[DD-PBE0 on HSE06 geometries] HfO₄Zr (Pc), fluorine–vacancy defect pair (F_O–v_O), polar orthorhombic phase, Hf and Zr in alternate (001) planes, charge 0, spin 1/2, on the O site with 2 Hf and 1 Zr at a mean 2.11 Å and the O site with 2 Hf and 2 Zr at a mean 2.19 Å, about C1 symmetry, nucleus: Zr with 6 O at 2.05 to 2.27 Å, 3.53 Å from the atom with the most spin (remark: hardly checked against measurements for such a metal; much of the isotropic part may be the PAW potential's error; the isotropic part is numerically unsure by about 3 MHz; the orbital term is left out, and may be large; the isotropic part lacks core polarization): ⁹¹Zr Fermi contact term A_iso = -17.2 MHz
[DFT-HSE06] monoclinic ZrO2 (P21/c), interstitial C, charge +1, spin 1/2, about C1 symmetry, nucleus: Zr with 7 O at 2.04 to 2.26 Å, 3.02 Å from the atom with the most spin (remark: this charge is never the stable one; the isotropic part is numerically unsure by about 3 MHz; the isotropic part lacks core polarization): ⁹¹Zr Fermi contact term A_iso = -19.9 MHz